[r2SCAN+U+rVV10] KCoO2 (Pbca): density = 3.67 g/cm³, energy relative to competing phases = 28 meV atom⁻¹ [experiment: KCoO2 (tetragonal, P4/nmm): density = 3.65 g/cm³ (powder, directly measured, not X-ray density)]
[PBEsol] Y₃MnNi₈ (R3m, rhombohedral): mean spin polarisation of the phonon-limited current = 15 %, highest spin polarisation of the phonon-limited conductivity along any direction = 19 %, magnitude of the mean spin polarization P of the phonon-limited conductivity = 15 %, ρ_el-ph (T = 300 K, lowest-resistivity direction) = 32.60 μΩ-cm
[r2SCAN] Zr₃C₂N (P3̄m1, trigonal): electron-phonon resistivity at 300 K = 12.2 μΩ-cm
[r2SCAN] Zr₂TiN₄ (Pnma, orthorhombic), (201) facet: IP = 5.21 eV